First-principles data

DFT (r2SCAN) run on Ni3VTe4 (space group P-43m, #215) finished: crystal density = 6.58 g/cm³, E_compound − E_competing phases = 56 meV atom⁻¹, E_coh per atom = 3.72 eV per atom, total DOS at the Fermi energy = 0.50 per eV per atom
DFT (r2SCAN) run on CuAlF5 (space group Pmma, #51) finished: crystal density = 3.96 g/cm³, E_compound − E_competing phases = 40 meV atom⁻¹, E_coh per atom = 4.65 eV per atom
DFT (PBE) run on B20 CoSi (space group P213) finished: atomic volume = 10.9 Å³/atom
hybrid DFT (HSE06) run on La4O4Te3I4 (space group P2, #3) finished: theoretical min. direct gap = 2.06 eV
DFT (r2SCAN) run on barium hexafluoroplumbate (space group R-3, #148) finished: E_f = -2.96 eV per atom
DFT (PBE) run on BaCaTm2O5 (space group Cmcm, #63) (remark: 4f levels left out) finished: theoretical VBM–CBM gap = 3.26 eV
r²SCAN+U run on Cs2FeO(PO4) (space group Cc) finished: theoretical min. direct gap = 3.23 eV
hybrid DFT (HSE06) run on Na3LaBr6 (space group P-31c, #163) finished: theoretical VBM–CBM gap = 5.74 eV